{"compound": "adsorbed Si₂Cl₆ on the Si₀.₅Ge₀.₅(100)-2×1 surface with singly H-terminated dimers (one H per dimer atom)", "system": "adsorbed without dissociation, 0.82/nm²", "method": "ωB97M-V//r2SCAN+rVV10", "remark": "not checked against measurements; one random arrangement of the alloy", "binding energy to the surface (negative if bound) [eV]": -0.66}
{"compound": "SiCl₂/m-HfO₂(1̄11) (clean surface)", "system": "adsorbed without dissociation, 0.76/nm²", "method": "HSE06-D3//r2SCAN+rVV10", "remark": "not checked against measurements; a bond of the surface opens", "binding energy to the surface (negative if bound) [eV]": -1.56}
{"compound": "iPrOH adsorbed on bare β-Mo2N(001)", "system": "adsorbed without dissociation, 0.69/nm²", "method": "rev-vdW-DF2", "remark": "the same calculation in r2SCAN+rVV10 missed its lab check; the surface is metastable, as it has a lower form", "binding energy to the surface (negative if bound) [eV]": -1.04}
{"compound": "atomic O adsorbed on α-quartz SiO2(10-10) with 7.6 vicinal silanols per nm²", "system": "adsorbate loading of 0.76 per nm²", "method": "RPBE-D3//r2SCAN+rVV10", "remark": "the same calculation in r2SCAN+rVV10 missed its lab check; at best metastable, as a reacted form is lower in r2SCAN+rVV10; a bond of the surface opens", "binding energy to the surface (negative if bound) [eV]": -1.09, "adsorption energy per half O₂ molecule consumed, free O₂ as reference [eV]": 1.81}
{"compound": "PCl₃ adsorbed on the clean Cu(111) surface", "system": "adsorbed without dissociation, 1.14/nm²", "method": "vdW-DF2", "remark": "the same calculation in r2SCAN+rVV10 missed its lab check; at best metastable, as a reacted form is lower in r2SCAN+rVV10", "binding energy to the surface (negative if bound) [eV]": -0.50}
{"compound": "SiCl₃CH₃* on Si-terminated NbSi₂(101̄2)", "method": "optB88-vdW//rev-vdW-DF2", "remark": "the same calculation in rev-vdW-DF2 missed its lab check", "ΔE_ads (negative for stable adsorption) [eV]": -0.54, "formation energy relative to CH₄(g), SiH₄(g), HCl(g) and H₂(g) [eV]": -2.99}
{"compound": "SiMe3Cl adsorbed on bare CoSi2(111), ending in a Si-Co-Si trilayer", "system": "adsorbed without dissociation, 0.91/nm²", "method": "vdW-DF2", "remark": "not checked against measurements", "binding energy to the surface (negative if bound) [eV]": -0.39}
{"compound": "BuOH adsorbed on bare Ru(0001)", "system": "adsorbed without dissociation, 0.99/nm²", "method": "vdW-DF2", "remark": "the same calculation in r2SCAN+rVV10 missed its lab check", "binding energy to the surface (negative if bound) [eV]": -0.79}